Simulation summary

With LDA, we obtain for orthorhombic SiC (space group Imm2, no. 44) (remark: doubtful) an energy of mixing from Si and C in the I4/mmm structure of 42.15 meV/atom.